First-principles data

Crystal	System	Method	Remark	Result
glassy GeSe	reaction Ge-Ge + CH3OH → Ge-OCH3 + H-Ge of one molecule with one Ge-Ge bond, for cleavage of one 2.55 Å bond chosen for its low TS energy, with attack on Ge bound to 1 Se and 3 Ge, the leaving-group Ge joined to 3 Se and 1 Ge at 110°, 110° and 127° to the cleaved bond	PBE0-D3(BJ) on r²SCAN+rVV10 geometries	a learned potential made the glass; the highest of 2 saddles; a higher saddle may lie on the way	calculated gap of the cell at Γ (at the transition state) 1.95 eV
glassy GeO2	reaction Ge-O + HBr → Ge-Br + H-O of one molecule with one Ge-O bond, site selected as typical, Ge–O distance 1.75 Å, first shell of 4 O for the attacked Ge and 2 Ge for the leaving O, Ge–O–Ge = 135°	PBE0-D3(BJ) on r²SCAN+rVV10 geometries	a learned potential made the glass; the attacked bond doesn't fully break	calculated gap of the cell at Γ (in the product) 5.18 eV